Calculated properties

We ran r²SCAN on Ru (ruthenium) (P6₃/mmc, #194) ([101̄0] compression with full transverse and shear relaxation) (remark: past the first instability in r2SCAN) and found that its min. Ru-Ru distance at max. stress (neighbors defined at zero strain) is 2.52 Å and its max. Ru-Ru interatomic distance at max. stress (zero-strain neighbor list) is 2.92 Å.